With r²SCAN+rVV10//rev-vdW-DF2, we obtain for CH2OH adsorbed on Si-terminated NbSi2(10-12) (remark: the same calculation in rev-vdW-DF2 missed its lab check) a ΔE_f (vs. CH4(g), H2O(g), H2(g)) of 0.65 eV. With r²SCAN + transition-state theory with a kT/h prefactor, we obtain for near-interfacial V_O in an amorphous HfO2/In2O3 bilayer, both layers amorphous (2.0 Å into the amorphous HfO2 from interface 1, total charge +1, reaction: H in the O vacancy → the vacancy + H on a nearby anion) (remark: one path at one site in one model; not checked against measurements) a log10 of the zero-point-energy-corrected forward reaction frequency in Hz (s⁻¹) at 125 °C of -5.7 and a log10 of the zero-point-energy-corrected forward reaction frequency in Hz (s⁻¹) at 400 °C of 2.1. With r²SCAN on HSE06 geometries, we obtain for a vacancy of Si in α-quartz SiO2 [P3221] (charge -1, spin 1/2, about C1 symmetry, nucleus: Si with 4 O at 1.61 to 1.64 Å, 3.68 Å from the atom with the most spin) (remark: this charge is never the stable one) a site spin magnetisation (Voronoi-cell integration) of 0.002 electrons. With PBEsol ΔSCF on r²SCAN+rVV10 geometries, we obtain for a Cl atom (bonded to Mo; accepting an H bond from O) of intact adsorbed MoO2Cl2 on amorphous HfO2 with 6.7 OH groups/nm² (coverage 0.84 per nm²) (remark: its lab check passed, but had no case like this; one small patch, and a learned potential made the glass) a Cl 2p3/2 binding energy (referenced to the vacuum level of the adsorbate-free surface, calibrated to one measured line) of 203.17 eV. Calculations on a single Ir adatom on monolayer MoS2 (unreacted with the surface) with rev-vdW-DF2 (remark: the same calculation in r2SCAN+rVV10 missed its lab check) yield an E_b = E_slab + E_atom − E_slab+atom of 3.45 eV. Calculations on the gas-phase dissociative electron attachment e⁻ + 4-NCC6H4NH2 → C6H6N (SMILES Nc1cc[c]cc1) + CN⁻ (parent molecule: 4-aminobenzonitrile) with CCSD(T)//ωB97X-D3(BJ) (remark: not checked against measurements) yield a 0 K thermochemical limit for the reaction of 2.00 eV. Calculations on Cu diffusion via vacancies in iridium dioxide (IrO2) [P42/mnm] (on Ir's site, paired with a vacancy of Ir) with r2SCAN (remark: a structure wasn't relaxed in its final electronic state) yield a Bader charge on Cu at the saddle point of 1.24 e, a magnetic moment of Cu at the transition state of 0.65 Bohr magnetons, a relaxation volume at the saddle point of 0.4 Å³ and a closest Cu-O contact in the saddle-point configuration of 1.94 Å. Calculations on the reaction Ru(acac)3* → Ru(CH3C(O)CHC(CH2)O)(acac)2* + H* on Ru(0001) (acac: acetylacetonate) with harmonic transition-state theory on rev-vdW-DF2 (remark: this method missed its lab check on barriers; an adsorbed state has a lower form, perhaps behind a barrier) yield a log10 of the forward rate constant in s⁻¹ at 200 °C of 12.9, a log10 of the forward rate constant in s⁻¹ at 300 °C of 12.9 and a log10 of the forward rate constant in s⁻¹ at 400 °C of 12.9.